First-principles data

When bis(N,N'-diisopropylacetamidinato)nickel adsorbed on bare Cu(111) (intact molecule, surface coverage 0.67 nm^-2) is calculated with r2SCAN+rVV10, the shortest Ni-Cu bond length between adsorbate and surface is 2.40 Å, the shortest N-Cu bond length between adsorbate and surface is 2.11 Å, the largest change in nickel-nitrogen bond length on adsorption is 0.281 Å, the largest change in carbon-nitrogen bond length on adsorption is 0.073 Å and the largest change in d(C–C) from the free to the adsorbed molecule is -0.016 Å.